{"compound": "Ba₃TiO₅", "space_group": "I4/mcm, #140", "method": "vdW-DF2", "calculated electronic band gap [eV]": 2.78}
{"compound": "Au₂Pt", "space_group": "P6₃/mmc, #194", "method": "DFT (PBEsol)", "calculated electronic band gap [eV]": 0.00}
{"compound": "ordered W₀.₂₅Mo₀.₇₅Te₂", "space_group": "Pmm2, #25", "method": "rSCAN", "calculated electronic band gap [eV]": 0.84}
{"compound": "NbWC2", "space_group": "Pmm2", "method": "r2SCAN meta-GGA", "average volume per atom [Å³/atom]": 11.0}
{"compound": "Ti₃VO₈", "space_group": "Cmmm, #65", "system": "started as Cmmm (form 1)", "method": "r2SCAN meta-GGA", "net magnetization [μB per atom]": 0.08}
{"compound": "ZrSnGe₄Si₂O₁₆", "space_group": "Cm, #8", "system": "-0.8% uniaxial strain along [001]", "method": "r2SCAN meta-GGA", "directional harmonic mean hole mass ⟨1/mh*⟩⁻¹ [m_e]": 1.473, "E(ε) − E(0) [meV/atom]": 0.685, "σ_uniaxial (tensile > 0) [GPa]": -2.500}
{"compound": "ThSbTe", "space_group": "P4/nmm", "system": "+2% biaxial strain in the (100) plane", "method": "r2SCAN meta-GGA", "lattice parameter c [Å]": 9.359, "crystallographic density Dx [g/cm³]": 8.636, "mean nearest-neighbour distance [Å]": 3.248, "min. Te–1NN distance [Å]": 3.310, "distance from tellurium to the furthest atom in its first coordination sphere [Å]": 3.446, "perpendicular strain ε⊥ along the (100) normal [%]": -2.039}
{"compound": "A15 Mo3Al", "space_group": "Pm-3n", "system": "-1.2% biaxial strain in the (001) plane", "method": "PET-OMAD-S (machine-learned potential)", "E(ε) − E(0) [meV/atom]": 7.067, "mean biaxial stress (tension positive) [GPa]": -6.496}
{"compound": "WVS₄", "space_group": "P6̄m2, #187", "method": "optB86b-vdW", "net magnetization [μB per atom]": 0.12}
{"compound": "rutile titanium(IV) oxide", "space_group": "P4₂/mnm, #136", "method": "PBE0", "calculated minimum direct band gap [eV]": 4.048, "experiment": "smallest direct gap 3.2 eV (rutile)"}
{"compound": "CuInSe₂ (copper indium selenide)", "space_group": "R3m, #160", "system": "-1.5% biaxial strain in the (10-10) plane", "method": "DFT (PBE)", "lattice parameter c [Å]": 20.09, "crystallographic density Dx [g/cm³]": 5.581, "mean nearest-neighbour distance [Å]": 2.487, "min. Cu–1NN distance [Å]": 2.427, "distance from copper to the furthest atom in its first coordination sphere [Å]": 2.537, "perpendicular strain ε⊥ along the (101̄0) normal [%]": 1.363, "experiment": "unstrained CuInSe2 (chalcopyrite, I-42d): density 5.65 g/cm³"}
{"compound": "H₄ScNF₄", "space_group": "I4/mcm, #140", "system": "at 4 GPa", "method": "r²SCAN+D3(BJ)", "calculated minimum direct band gap [eV]": 6.892}
{"compound": "ordered Ge₀.₂₅Si₀.₇₅C", "space_group": "P3m1, #156", "system": "-0.5% biaxial strain in the (0001) plane", "method": "DFT (PBEsol)", "minimum optical phonon frequency ω_min at the Γ point (imaginary modes negative) [1/cm]": 146.1, "relative permittivity εr (electronic contribution, averaged over directions)": 7.349}
{"compound": "In₅GaSe₆", "system": "two-dimensional (2D) nanosheet", "method": "DFT (PBEsol)", "remark": "doubtful", "valence band maximum below the vacuum level [eV]": 5.90}
{"compound": "orthorhombic barium titanium oxide", "method": "DFT (PBE)", "heat of formation [eV per atom]": -3.10, "experiment": "BaTiO3 (P4mm): formation enthalpy -1659.8 kJ/mol (298 K)"}
{"compound": "MnCoNi4Al4", "space_group": "P4mm", "system": "+3% biaxial strain in the (001) plane, other dimensions held", "method": "DFT (PBE)", "net magnetization [μB per atom]": 0.47}